Computed values

Task: estimate the r²SCAN result for Al₂BC (R-3m, no. 166).
Answer: total magnetic moment per atom 0.00 Bohr magnetons per atom

Q: What does r²SCAN give for CaPbTi₂O₆ (R3, no. 146)?
A: The total magnetic moment per atom is 0.00 Bohr magnetons per atom.

Task: estimate the r²SCAN result for LuPtSi (F-43m, no. 216).
Answer: total magnetic moment per atom 0.00 Bohr magnetons per atom

Task: estimate the r²SCAN result for Ba₂Pd₄Sb₂Te (P-3m1, no. 164).
Answer: total magnetic moment per atom 0.00 Bohr magnetons per atom

Task: estimate the PBEsol result for Cs₂TlIrCl₆ (Fm-3m, no. 225).
Answer: total magnetic moment per atom 0.00 Bohr magnetons per atom

Task: estimate the r2SCAN+rVV10 result for Li₃Al₂ (P6₃/mmc, no. 194).
Answer: total magnetic moment per atom 0.00 Bohr magnetons per atom

Task: estimate the HSE06 result for RbYO₂ (P6₃/mmc, no. 194).
Answer: total magnetic moment per atom 0.00 Bohr magnetons per atom

Task: estimate the PBEsol result for Li₃Ru₂CuSi₂ (R-3m, no. 166).
Answer: total magnetic moment per atom 0.00 Bohr magnetons per atom

Q: What does r²SCAN give for LiNbN₂ (Pnma, no. 62)?
A: The total magnetic moment per atom is 0.00 Bohr magnetons per atom.

Q: What does r2SCAN+rVV10 give for Ca2Ge (P63/mmc)?
A: The total magnetic moment per atom is 0.00 Bohr magnetons per atom.

Task: estimate the r²SCAN result for Li2MoO4 (P-42m).
Answer: total magnetic moment per atom 0.00 Bohr magnetons per atom

Q: What does r²SCAN give for BiRhTe (P2₁3, no. 198)?
A: The total magnetic moment per atom is 0.00 Bohr magnetons per atom.

Task: estimate the r²SCAN result for Nb₅Ge₂B (I4/mcm, no. 140).
Answer: total magnetic moment per atom 0.00 Bohr magnetons per atom

Task: estimate the r²SCAN result for Tl₂Au₂SiS₄ (Ibam, no. 72).
Answer: total magnetic moment per atom 0.00 Bohr magnetons per atom

Q: What does r²SCAN give for KB4N4Cl (P3m1)?
A: The total magnetic moment per atom is 0.00 Bohr magnetons per atom.

Task: estimate the vdW-DF3-opt2 result for Ti₃O₅F₂ (I-4m2, no. 119).
Answer: total magnetic moment per atom 0.00 Bohr magnetons per atom